HSE06 predicts that ScSb24As7S48 in Cm, No. 8 has a calculated band-gap energy of 1.9 eV.
r2SCAN gives a (0001)-oriented surface of Hf2Ga3C4 in P63/mmc, No. 194 a surface energy of 0.7 J/m^2.
r2SCAN gives Ce3Ni2Sn7 in Cmmm, No. 65 (remark: the magnetic order is undecided) a net spin moment of 0.1 μB/atom.
r2SCAN gives LiMoN2 in R3m, No. 160 a volume of 10 Å³/atom.